Compound	Symmetry	Case	Method	Remark	Density of states within about 0.2 eV of the Fermi level [states/eV per atom]
Au3Cu	-	(111) film, about 9 Å thick	PBEsol	doubtful	0.233
Ti2HfCN2	I4/mmm	-	r²SCAN	-	0.364
NaLiGa8(010) slab	C2/m	8.4 Å thin film	AM05	doubtful	0.276
Zr3N2	R-3c	(0001) surface, 7.9 Å film	LDA	doubtful	0.601
bcc Fe	Im-3m	(111) surface, 8.9 Å film	PBEsol	doubtful	1.193
Al2Cu(110) slab	Immm	11.3 Å thin film	PBEsol	-	0.363
LaIrSi3(100) slab	I4mm	4.3 Å thin film	PBE	-	0.639
hcp lanthanum metal(0001) slab	-	18.2 Å thin film	r²SCAN+D3(BJ)	-	1.904
TaGeSi	C2	(001) surface, 20.0 Å film	PBEsol	-	0.482
SnGe	P63/mmc	(11-20) surface, 4.1 Å film	LDA	-	0.631
TaWO4	-	(100) film, about 10 Å thick ({110} on the underlying tetragonal axes), with Se for the outermost O	PBE	-	0.445
AuIn4	Ccce	(110) surface, 11.4 Å film	PBE	-	0.397